Simulation summary

Crystal, Space group, Functional, Theoretical density [g/cc], ΔE vs. competing phases [meV per atom], Cohesive energy [eV atom⁻¹]
Tl2Ca2O5, No. 63, r2SCAN, 7.49, 18, 4.36